Computed values

| Formula | System | Theory | Remark | Elastic stiffness constant C$_{44}$ [GPa] | Elastic stiffness constant C$_{55}$ [GPa] | Elastic stiffness constant C$_{66}$ [GPa] |
|---|---|---|---|---|---|---|
| polar orthorhombic (Pca21) HfO2 with Mg on 3.12% of the cation sites and Mo on 3.12% of the cation sites | stress-free, one quasi-random Hf30MgMoO64 cell, single domain, axis 1 the long one and 3 along the polarization as counted from fluorite | DFT (PBEsol) | not checked against measurements | 86 | 86 | 124 |
| polar orthorhombic (Pca21) HfO2 with Lu on 6.25% of the cation sites and compensating vacancies on 1.56% of the O sites | (001) film at +2% biaxial strain, one quasi-random Hf30Lu2O63 cell, single domain, axis 1 the long one and 3 along the polarization as counted from fluorite | DFT (PBEsol) | not checked against measurements | 80 | 65 | 99 |
| Al-doped ferroelectric ZrO$_2$ (Pca21, 6.25% cation substitution, 1.56% of O sites vacant for charge compensation) with dopants filling adjacent (001) cation planes one after another | zero stress, Zr$_{30}$Al$_2$O$_{63}$ supercell, single domain, axis 1 ∥ long axis, axis 3 ∥ P (fluorite reference) | DFT (LDA) | not checked against measurements | 76 | 77 | 118 |
| Al-doped ferroelectric ZrO$_2$ (Pca21, 12.5% cation substitution, 3.12% of O sites vacant for charge compensation) with dopants filling adjacent (001) cation planes one after another | zero stress, Zr$_{28}$Al$_4$O$_{62}$ supercell, single domain, axis 1 ∥ long axis, axis 3 ∥ P (fluorite reference) | hybrid DFT (HSE06) | not checked against measurements; the polar phase is strongly distorted | 66 | 5 | 83 |
| polar orthorhombic (Pca21) HfO2 with Be on 3.12% of the cation sites and compensating vacancies on 1.56% of the O sites | (111) film at -2% biaxial strain, one quasi-random Hf31BeO63 cell, single domain, axis 1 the long one and 3 along the polarization as counted from fluorite | DFT (r2SCAN) | not checked against measurements | 95 | 99 | 135 |
| Ga-doped polar orthorhombic Hf$_{0.75}$Zr$_{0.25}$O$_2$ (Pca2₁) with Ga on 12.5% of cation sites and charge-compensating vacancies on 3.12% of O sites | zero external stress, one Hf$_{21}$Zr$_7$Ga$_4$O$_{62}$ SQS supercell, one domain, index 1 for the long axis and 3 for the polar axis, pointing along P relative to fluorite | DFT (PBEsol) | not checked against measurements | 68 | 55 | 82 |
| titanium-doped Hf$_{0.5}$Zr$_{0.5}$O$_2$ in the polar Pca2_1 phase, Ti on 12.5% of cation sites | (111) thin film under +2% epitaxial strain, equal biaxial, one Hf$_{14}$Zr$_{14}$Ti$_4$O$_{64}$ SQS supercell, single-domain, Cartesian 1 along the longest lattice vector of the polar cell, 3 along +P with fluorite as the zero of polarization | DFT (LDA) | not checked against measurements | 78 | 59 | 110 |
| Y/Cl co-substituted polar orthorhombic ZrO$_2$, Y at 3.12% of the cation sublattice and Cl at 1.56% of the anion sublattice | zero external stress, one Zr$_{31}$YO$_{63}$Cl SQS supercell, one domain, index 1 for the long axis and 3 for the polar axis, pointing along P relative to fluorite | DFT (LDA) | not checked against measurements | 85 | 91 | 125 |